hybrid DFT (HSE06) gives a (11-20) slab of Cd2RaP2 in P-3m1 (8.8 Å thick film) an ionization energy of 4.05 eV.